compound; space group; method; remark; result
trigonal Ga₂Au₂CaSr; P3̄m1; GGA-PBEsol; -; average DOS within approximately ±0.2 eV of the Fermi level 0.538 states/eV per atom
monoclinic PdCaBa; P2₁/m; r²SCAN; -; average Pd-site bond length (2 nearest neighbors) 2.923 Å
InNiO2; C2/m; HSE06; -; maximum atom-resolved spin moment 0.970 μ_B
YSbO2F2; P-4m2; SevenNet-0 (machine-learned potential); without LO-TO splitting; ω_max(Γ) 439 1/cm